With EAM (force field), we obtain for D022 TaAl3 ([110] axis strained uniaxially by +2%) a wavenumber of the lowest-lying optical phonon at the Brillouin zone centre (negative if imaginary) of 116.8 1/cm.